HSE06 run on (101)-oriented U(P₂S₆)₂ surface (#88), top layer 2 S, then S and P, from the bulk band edges finished: electron affinity = 4.66 eV
r²SCAN+rVV10 run on (001)-oriented Ag₂Al₂Te₃S surface (#5), top layer Te, then Al, from the bulk band edges finished: electron affinity = 3.91 eV
r²SCAN+rVV10 run on (0001)-oriented InSiTe surface (#166), top layer Te, then In, from the bulk band edges finished: electron affinity = 4.25 eV
HSE06 run on (100)-oriented K₂(OH)Br surface (#11), top layer O, then 2 K, from the bulk band edges finished: electron affinity = 0.47 eV